gas-phase reaction Co(mmp)2 → Co(mmp) + mmp, mmp: 1-methoxy-2-methyl-2-propoxo / PBE0-D3(BJ) (remark: a ground state's spin is unsure) / shortest Co-O distance to the leaving ligand in the reactant 1.847 Å / longest Co-O distance to the leaving ligand in the reactant 2.119 Å / total Wiberg-Mayer bond order to the leaving ligand 0.65 / Bader charge on the leaving ligand in the reactant -0.66 e / electronic dissociation energy to unrelaxed fragments 473 kJ/mol